Computed values

PBEsol predicts that Ti4Fe (space group I4/m, no. 87) has a minimum optical phonon frequency ω_min at the Γ point (imaginary modes negative) of 94.20 cm⁻¹.
PBEsol gives VWAl (space group P3m1, no. 156) a minimum optical phonon frequency ω_min at the Γ point (imaginary modes negative) of 177.2 cm⁻¹.
PBEsol gives Pd2Bi (space group Cmc21) a minimum optical phonon frequency ω_min at the Γ point (imaginary modes negative) of 39.76 cm⁻¹.
MACE-MPA-0 (machine-learned potential) predicts that InAuAs2 (space group C2/m, no. 12) has a minimum optical phonon frequency ω_min at the Γ point (imaginary modes negative) of 46.25 cm⁻¹.
PET-OMAD-S (machine-learned potential) predicts that SrMgPt2Si2 (space group P-3m1, no. 164) has a minimum optical phonon frequency ω_min at the Γ point (imaginary modes negative) of 79.02 cm⁻¹.
PBEsol predicts that Ca2Zn3In (space group Cm, no. 8) has a minimum optical phonon frequency ω_min at the Γ point (imaginary modes negative) of 73.37 cm⁻¹.
BEEF-vdW gives Zn2SiO4 (space group I-42m) a minimum optical phonon frequency ω_min at the Γ point (imaginary modes negative) of 139.9 cm⁻¹.
EAM (force field) gives CoPd4Ni3 (space group P3m1, no. 156) a minimum optical phonon frequency ω_min at the Γ point (imaginary modes negative) of 37.97 cm⁻¹.
PBEsol predicts that TlIn4I5 (space group Immm, no. 71) has a minimum optical phonon frequency ω_min at the Γ point (imaginary modes negative) of 16.20 cm⁻¹.
PBEsol predicts that ordered InP0.5As0.5 (space group P4/mmm, no. 123) has a minimum optical phonon frequency ω_min at the Γ point (imaginary modes negative) of 35.25 cm⁻¹.
PBEsol gives Rh2AsBi (space group P2_1/c, no. 14) a minimum optical phonon frequency ω_min at the Γ point (imaginary modes negative) of 58.40 cm⁻¹.
PET-OMAD-S (machine-learned potential) predicts that La4RuZn2 (space group C2/m) has a minimum optical phonon frequency ω_min at the Γ point (imaginary modes negative) of 37.10 cm⁻¹.